Computed values

When KMgH3 (Pm-3m) is calculated with the Bethe-Salpeter equation (on r2SCAN's bands), the Bethe-Salpeter binding energy Eb of the first singlet exciton is 0.747 eV, the splitting between the lowest singlet and the lowest bright exciton is 0.000 meV, the energy difference ΔE between the first non-dark singlet state and the lowest singlet state is 0.000 meV, the total oscillator strength of the lowest bright exciton is 41.23 per nm³, the polarization-maximized oscillator strength of the lowest bright excitonic transition is 41.2 per nm³ and the singlet–triplet exchange splitting of the lowest exciton is 599.3 meV.
We ran PBEsol on Ca2SrPN (Cc) and found that its V/N is 22 Å³ per atom.
We ran LDA on TlKBr2 (P4/mmm) and found that its calculated smallest direct gap is 2.24 eV.
We ran a thermal average over PBEsol's bands (fitted to HSE06's) on LuHSe (P63/mmc) (carriers: holes) and found that its hole conductivity effective mass (HSE06 bands) is 0.246 m₀.